Calculated properties

Q: What does HSE06 ΔSCF on r2SCAN+rVV10 geometries give for a surface O atom (bonded to H and Hf, and to Ga of the adsorbate; 0.1 Å above the adsorbate-free surface's top heavy atom) beside the adsorbed product of the step O-GaEt2* + H2O → O-GaEt(OH)* + C2H6 (earlier: GaEt3 binds at O-H and loses Et as C2H6) on hydroxylated monoclinic HfO2(-111) surface (2.3 terminal OH/nm², 2.3 bridging OH/nm²) (at a coverage of 0.76/nm²) (remark: its lab check passed, but had no case like this; the product may have lower forms)?
A: The binding energy Eb of the oxygen 1s level with respect to the vacuum level of the surface without adsorbates (calibrated to one measured line) is 537.37 eV and the O 1s CLS relative to the substrate component is 2.17 eV.

Q: What does HSE06 ΔSCF on r2SCAN+rVV10 geometries give for an O atom (in C4H10GaO3; bonded to O and Ga; accepting an H bond from O) of the adsorbed product of the step O-GaEt2* + O3 → O-GaEt(OOOEt)* (earlier: GaEt3 binds at O-H and loses Et as C2H6) on α-cristobalite SiO2(101) with 4.9 single silanols per nm² (coverage 0.61 per nm²) (remark: its lab check passed, but had no case like this; the product may have lower forms)?
A: The binding energy Eb of the oxygen 1s level with respect to the vacuum level of the surface without adsorbates (calibrated to one measured line) is 537.77 eV and the O 1s CLS relative to the substrate component is -0.19 eV.